{"compound": "conversion of surface-bound cyclo[C(CHCH)CHCHCHCHCH] to cyclo[C(CCH)CHCHCHCHCH] by O adatoms, with OH* as co-product, on Mo(110)", "method": "RPBE//rev-vdW-DF2", "activation energy relative to the separately adsorbed reactants [eV]": 1.94}